La2C2N4ClF (Pm, no. 6) by DFT-PBEsol (remark: doubtful: the cell and its end members may not have kept one structure) → ΔH_mix relative to LaCN2F (P21/m) and LaCN2Cl (P21/m) 38.41 meV per atom